interstitial B at the Σ3 (112)[1-10] symmetric tilt grain boundary in CsCl-type NiAl, most stable interstitial site, one solute atom per 0.80 nm²
functional: DFT-r2SCAN
remark: not checked against measurements
E_seg relative to a bulk NiAl interstitial site (negative = bound): -1.83 eV